Calculated properties

- hexagonal Ti₆Ge₂Si (space group P-62m): AM05 computed band gap 0.0 eV